Simulation summary

* m-HfO₂(1̄11) surface with mixed hydroxylation, 2.3 bridging and 2.3 terminal OH per nm², reaction O-H* + Cu(hfac)(vtms) → O-Cu(vtms)* + Hhfac (first ligand exchange; vtms = vinyltrimethylsilane), 1.31 nm² cell: r2SCAN+rVV10 ZPE correction to the apparent activation barrier, measured from the separated reactants -0.02 eV, zero-point correction to ΔE_rxn, from the separated reactants to the separated products 0.02 eV
* SiO₂(101) surface (α-cristobalite) bearing 4.9 OH/nm² as single silanols, reaction O-Zr(NEtMe)3* + O3 → O-Zr(NEtMe)2(NMeCHMe-OOOH)* (oxidant's insertion; following O-H* + Zr(NEtMe)4 → O-Zr(NEtMe)3* + HNEtMe; the grafted Zr is bonded to one O and one OH of the surface), 1.63 nm² cell: r2SCAN+rVV10 ZPE correction to the apparent activation barrier, measured from the separated reactants -0.07 eV, change in the product's energy relative to the separated reactants on including ZPE 0.10 eV
* GeSe (amorphous), reaction Ge-Se + HF → Ge-F + H-Se of one molecule with one Ge-Se bond, at one 2.37 Å bond picked as typical, with the attacked Ge bonded to 2 Se and 2 Ge, and the leaving Se to 2 Ge at an angle of 107° to the bond: r2SCAN+rVV10 (remark: a learned potential made the glass) zero-point energy correction to the transition-state energy relative to the free gas and the empty glass -0.03 eV, ZPE correction to the reaction energy (from the gas-phase molecule and pristine glass) 0.01 eV
* slab of Si(111) whose top-layer atoms are each capped with one H, etch step (*Si)3SiH + Br(g) → (*Si)3Si• + HBr(g) (Br• taking H), 1.15 nm² cell: r2SCAN+rVV10 (remark: the saddle may be that of another motion; without the halogen atom's spin-orbit coupling) change in zero-point energy from the separated reactants to the transition state -0.07 eV